the iron thorium fluoride FeThF6 in #139 was studied in r2SCAN+U, where its mean electron effective mass equals 3.00 m_e.

Within r2SCAN+rVV10, the rubidium terbium zirconium sulfide Rb2Tb2ZrS6 in #12 is found to have an electron mass (along b) of 0.46 m_e, an electron mass (at 8° from the normal to the bc plane) of 0.86 m_e and an electron mass (at 8° from c) of 1.7 m_e.

Within r2SCAN+rVV10, PdSeO3 in C2/m is found to have an electrons per atom (filled shells, Pd 4d) of 8.5, a band centre from the valence band top (filled shells, Pd 4d) of -2.00 eV, an electrons per atom (filled shells, Se 4p) of 2.1, a band centre from the valence band top (filled shells, Se 4p) of -6.02 eV, an electrons per atom (filled shells, O 2p) of 4.7 and a band centre from the valence band top (filled shells, O 2p) of -4.41 eV.

intermetallic BaIr in #194 was studied in r2SCAN+rVV10, where its interband ε2 (3 eV) equals 12 and its interband ε2 (5 eV) equals 4.6.

Within r2SCAN, intermetallic Y4GaAl12 in #229 is found to have a colour CIELAB (L*) of 87, a colour CIELAB (a*) of 0.00, a colour CIELAB (b*) of 4 and a colour CIELAB (C*) of 4.

the thallium gadolinium copper fluoride TlGdCu2F8 in #97 was studied in r2SCAN, where its energy above hull equals 38 meV/atom, its cohesive energy equals 4.43 eV/atom, its density equals 6.04 g/cm³ and its formation energy with spin-orbit coupling equals -2.669 eV/atom.

the silver scandium chromium oxide AgScCr2O8 in #119 was studied in r2SCAN, where its bulk modulus equals 111 GPa.

Hg3VS2F6 in #12 was studied in r2SCAN+U+rVV10, where its electron mass within layers equals 5.6 m_e, its electron density of states mass equals 4.9 m_e, its effective density of conduction states at 300 K equals 2.7e+20 per cm³, its distance to the next conduction band of its spin equals 0.02 eV, its distance to the conduction bottom of the other spin equals 0.66 eV and its hole mass equals 5.0 m_e.

intermetallic Ho5Ir3 in #193 was studied in r2SCAN, where its electrons per atom (filled shells, Ho 5d) equals 2.0, its band centre from the Fermi level (filled shells, Ho 5d) equals -2.60 eV, its electrons per atom (filled shells, Ir 5d) equals 8.1 and its band centre from the Fermi level (filled shells, Ir 5d) equals -2.71 eV.

Hf3AgC in Cmcm was studied in r2SCAN, where its mean Bader charge (Hf) equals 1.39 e, its mean Bader charge (Ag) equals -1.80 e and its mean Bader charge (C) equals -2.37 e.

intermetallic Ca2CuAu in #38 was studied in r2SCAN, where its interband ε2 (3 eV) equals 5.3 and its interband ε2 (5 eV) equals 3.4.

intermetallic Ca2Pd2In in #65 was studied in r2SCAN, where its states at the Fermi level per eV per atom of its element (Ca 3d) equals 0.28, its states at the Fermi level per eV per atom of its element (Pd 4d) equals 0.16, its states at the Fermi level per eV per atom of its element (In 5s) equals 0.065 and its states at the Fermi level per eV per atom of its element (In 5p) equals 0.71.

MnAgAu6 in Amm2 was studied in r2SCAN, where its states at the Fermi level per eV per atom of its element (Mn 3d) equals 0.30, its states at the Fermi level per eV per atom of its element (Ag 4d) equals 0.051 and its states at the Fermi level per eV per atom of its element (Au 5d) equals 0.089.

Within r2SCAN, the gold indium germanide Au5In2Ge2 in #12 is found to have a states at Fermi level with spin-orbit coupling of 0.33 per eV per atom.

C9H7NO4Zn in #15 was studied in r2SCAN+rVV10, where its elastic constant (C46) equals 6.8 GPa.

Within r2SCAN, intermetallic Ca3Pt7Zn2 in #166 is found to have an elastic constant (C11) of 235 GPa, an elastic constant (C12) of 104 GPa, an elastic constant (C13) of 94.3 GPa, an elastic constant (C33) of 250 GPa, an elastic constant (C44) of 46.5 GPa and an elastic constant (C14) of 9.9 GPa.

the manganese palladium indium antimonide Mn2Pd4InSb in #166 was studied in r2SCAN, where its states at Fermi level with spin-orbit coupling equals 0.37 per eV per atom.

Within r2SCAN, intermetallic La3Pt8Ag in #160 is found to have a colour CIELAB (L*) of 78, a colour CIELAB (a*) of 0.00, a colour CIELAB (b*) of 0.00 and a colour CIELAB (C*) of 0.00.

intermetallic Ba2MgZn3Sn4 in #115 was studied in r2SCAN, where its mean interband ε2 from 800 to 2500 nm equals 15.

Within r2SCAN+rVV10 shifted to the HSE06 gap, Na2YUTe4 in P2/m is found to have a refractive index at 589 nm (along a) of 2.40, a refractive index at 589 nm (along b) of 2.53 and a refractive index at 589 nm (perpendicular to the ab plane) of 2.65.

Ti6VBi2 in P-62m was studied in r2SCAN, where its mean Bader charge (Ti) equals 0.85 e, its mean Bader charge (V) equals -1.85 e and its mean Bader charge (Bi) equals -1.62 e.

Within r2SCAN, MnFeAlSi in Pmmm is found to have a unscreened plasma energy of free electrons of 3.32 eV, a least unscreened plasma energy over polarisations of 3.06 eV, a lowest plasmon of 19.16 eV, a sunlight absorbed by an opaque piece of 46 %, a daylight through a 10 nm film of 21 % and a width of hyperbolic range of 0.00 eV.

Within r2SCAN+rVV10, the silver zirconium chloride Ag3ZrCl7 in #8 is found to have a nearest neighbours (Zr–Cl) of 2.36 Å and a nearest neighbours (Ag–Cl) of 2.48 Å.

the zinc gold fluoride ZnAu2F12 in #15 was studied in r2SCAN shifted to the HSE06 gap, where its refractive index at 589 nm (along b) equals 1.87, its refractive index at 589 nm (at 5° from c) equals 1.87 and its refractive index at 589 nm (nearly perpendicular to the bc plane) equals 1.89.

Within r2SCAN+rVV10, Bi4As3S in #6 is found to have a reflectance (450 nm) of 77 %, a reflectance (550 nm) of 76 %, a reflectance (633 nm) of 73 % and a reflectance (650 nm) of 72 %.

Within r2SCAN, intermetallic Ba3Sr3Ag2Zn in #38 is found to have a volume of 40.2 Å³/atom.

Sc2As in Pnma was studied in r2SCAN, where its plasma frequency equals 1.35 eV, its rms Fermi velocity equals 1.68 ×10⁵ m/s, its resistivity times mean free path equals 53.1 ×10⁻¹⁶ Ω m², its lowest plasma frequency equals 1.27 eV, its highest plasma frequency equals 1.38 eV and its resistivity times mean free path along best axis equals 51.6 ×10⁻¹⁶ Ω m².

Within r2SCAN, YCr2SiC in Cmcm is found to have a band centre from the Fermi level (filled shells, C 2p) of -3.25 eV.

Within r2SCAN, the potassium nickel tin sulfide KNiSnS3 in #11 is found to have a formation energy of -0.74 eV/atom.

BaNiZnGa2 in P4/mmm was studied in r2SCAN, where its interband ε2 (3 eV) equals 14 and its interband ε2 (5 eV) equals 5.7.

Within r2SCAN shifted to the HSE06 gap, thorium oxide selenide (ThOSe) in #129 is found to have a theoretical onset above band gap of 1.09 eV, an onset of direct absorption at 10 per μm of 3.59 eV, a direct absorption at 589 nm of 0.12 per μm and an efficiency of an ideal solar cell 0.5 μm thick by direct absorption of 7.8 %.

Within r2SCAN shifted to the HSE06 gap+SOC, the cesium thorium tungsten oxide Cs2ThW3O12 in #166 is found to have a refractive index at long wavelengths of 2.11, an electronic permittivity of 4.46, a refractive index at 589 nm of 2.20, a birefringence at long wavelengths of 0.056, a birefringence at 589 nm of 0.057 and a Abbe number of 17.